1. ScMn0.5Ag0.5Ge in P-62m, random alloy: DFT (r2SCAN) formation enthalpy -0.63 eV atom⁻¹
2. Li2PdO2 in Immm, #71, Pd_Li, in the growth regime where the defect forms most readily: r²SCAN with HSE06 band edges formation energy in the +1 charge state with the Fermi level at the valence band maximum 0.16 eV, formation energy in the 0 charge state with the Fermi level at the valence band maximum 1.54 eV, formation energy in the -1 charge state with the Fermi level at the valence band maximum 3.77 eV
3. Ag2CdSiSe2S2(010) surface in Fmm2, #42, top layer half a plane of Ag, then Se, from the bulk band edges: hybrid DFT (HSE06) ionization energy 6.21 eV
4. gallium mononitride, La_Ga: hybrid DFT (HSE06) E(+/0) - E_VBM 0.13 eV, donor ionization energy (+/0) 3.07 eV
5. SrBiO2Br(101) surface in Cmcm, #63, top layer SrBiO2Br, then SrBiO2Br, from the bulk band edges: hybrid DFT (HSE06) electron affinity 1.34 eV
6. HfO2 in Pca21, Al on Hf's site next to Mg on Hf's site: PBE0 (remark: the host may rearrange around Al_Hf–Mg_Hf(-1); the host may rearrange around Mg_Hf(0)) pairing energy ((Al_Hf–Mg_Hf)^{-} formed from Al_Hf^{-} + Mg_Hf^{0}, > 0 is attractive) 1.24 eV
7. Al2SnTe(101) surface in I-42d, #122, top layer half a plane of Al, then Te: r²SCAN+rVV10 energy of filled surface states above the top of the valence band 0.34 eV, depth of empty surface states below the conduction band minimum 0.52 eV, direction-averaged surface stress (tensile positive) 1.5 N/m
8. Ag7ZnF12(10-11) surface in R-3, #148, top layer Ag, then F: DFT (r2SCAN) vacuum work function 5.12 eV